Calculated properties

| Formula | System | Functional | Remark | Result |
|---|---|---|---|---|
| Co_6 on the (101) surface of α-cristobalite SiO2 bearing 4.9 F atoms per nm² | most favorable stacked or standing-up configuration | r2SCAN+rVV10 | - | closest Co···Co contact within the cluster 2.24 angstrom; shortest bond length to surface O 2.00 angstrom; cluster charge by Bader (QTAIM) partitioning 0.80 e; net Hirshfeld spin moment of the cluster 13.8 μB; adhesion energy relative to the free cluster frozen in its supported geometry (positive = bound) 0.98 eV |
| a 6-atom Co cluster on bare TiN(100) | lowest flat-lying form | r2SCAN+rVV10 | - | closest Co···Co contact within the cluster 2.34 angstrom; shortest bond length to surface N 1.90 angstrom; cluster charge by Bader (QTAIM) partitioning -0.07 e; net Hirshfeld spin moment of the cluster 10.6 μB; adhesion energy relative to the free cluster frozen in its supported geometry (positive = bound) 9.58 eV |
| Co_5 on clean distorted-cubic TaN(100) | most favorable stacked or standing-up configuration | PBEsol | a soft, vacancy-free slab, unlike the real crystal | closest Co···Co contact within the cluster 2.27 angstrom; shortest bond length to surface N 1.86 angstrom; cluster charge by Bader (QTAIM) partitioning -0.29 e; net Hirshfeld spin moment of the cluster 6.6 μB; adhesion energy relative to the free cluster frozen in its supported geometry (positive = bound) 9.75 eV |